Calculated properties

When an O atom (bonded to 3 In; 3.14 Å from the defect) at an O vacancy (charge +2; the missing O was bonded to 3 In and 1 Ga; nearest metals In at 2.4 Å, In at 2.5 Å, Ga at 2.7 Å, In at 2.7 Å and Ga at 3.2 Å) in amorphous oxide of In and Ga in the atomic ratio 1:1 is calculated with r2SCAN (remark: not checked against measurements; a learned potential made the glass; the structure isn't a minimum in HSE06; without the cell's charged background, about 0.2 eV higher per unit of positive charge; with the core hole its sign may differ), the O 1s BE shift (initial state only) vs. mean O BE of the defect-free film is -0.38 eV and the initial-state O 1s core-level shift (CLS) from the same atom's binding energy in the pristine structure is 0.27 eV.

When an O atom (bonded to 4 Zn; 2.99 Å from the defect) at interstitial H (charge -1; as H on metal; nearest metals Zn at 1.7 Å, In at 1.9 Å, Zn at 2.7 Å, Zn at 2.8 Å and Zn at 3.0 Å) in amorphous oxide of In and Zn in the atomic ratio 1:5 is calculated with r2SCAN (remark: not checked against measurements; a learned potential made the glass; usually not the lowest form at this charge; includes a lasting rearrangement of the glass; without the cell's charged background, about 0.2 eV higher per unit of positive charge; with the core hole its sign may differ), the O 1s BE shift (initial state only) vs. mean O BE of the defect-free film is -0.10 eV and the initial-state O 1s core-level shift (CLS) from the same atom's binding energy in the pristine structure is 0.21 eV.